DFT results

Compound & System & Method & Remark & Peak cross-section of the O K-edge absorption (1st of 2 peaks) [Mb] & Peak cross-section of the O K-edge absorption (2nd of 2 peaks) [Mb] \\
\hline
amorphous form of InGaZnO$_{4}$ & O atom (neighbours In at 2.12 Å (which has 4 O), Ga at 2.12 Å (6 O), In at 2.13 Å (6 O), In at 2.42 Å (6 O); 2.21 Å from the defect) at an O vacancy (charge +2; the missing O was bonded to 3 In and 1 Ga; nearest metals In at 2.1 Å, Ga at 2.3 Å, In at 2.5 Å, In at 3.0 Å and Ga at 3.3 Å), 1 eV broadening, energy scale calibrated to ZnO's measured peak & r²SCAN with a full core hole & not checked against measurements; a learned potential made the glass; includes a lasting rearrangement of the glass & 1.00 & 0.46 \\